Simulation summary

Formula  Space group  Case  Functional  Result
KNaEuNbO<sub>5</sub>  P4/nmm, tetragonal  -  r2SCAN and HSE06  highest polar longitudinal frequency 849 cm-1
β-Ca<sub>3</sub>Al<sub>2</sub>N<sub>4</sub>  -  holes  r2SCAN+SOC  Seebeck coefficient at 900 K (doping 1e+18 per cm³) 745 μV/K; Seebeck coefficient at 900 K (doping 1e+19 per cm³) 547 μV/K; Seebeck coefficient at 900 K (doping 1e+20 per cm³) 351 μV/K; Seebeck coefficient at 900 K (doping 1e+21 per cm³) 173 μV/K
silver bismuth selenide (AgBi<sub>5</sub>Se<sub>8</sub>)  F-43m, cubic  -  r2SCAN+rVV10 and r2SCAN  largest longitudinal e 0.01 C/m²; largest longitudinal d 1.0 pC/N; largest shear d 1.7 pC/N; size of hydrostatic d 0.0 pC/N; largest longitudinal g 4.4 mV m/N; largest thickness coupling k2 0.0 %
TlAgZnF6  P-31c  at 300 K  DFT (r2SCAN)  median free path (heat carriers) 6.5 nm; median speed (heat carriers) 1.3 km/s; median lifetime (heat carriers) 4.4 ps